Calculated properties

HSE06 predicts that a neutral Pd-site vacancy in PdKH (Cmcm, No. 63) (36 atoms per supercell) has a calculated largest eigenvalue gap in the neighborhood of the Fermi level of 1.570 eV and a calculated HOMO-LUMO gap of 1.570 eV.
HSE06 predicts that a substitutional Ra impurity at the K site (site 1 of 2) in K₃FrCl₄ (Cmmm, No. 65) (1 of 12 replaced) has a calculated largest eigenvalue gap in the neighborhood of the Fermi level of 5.620 eV and a calculated HOMO-LUMO gap of 0.000 eV.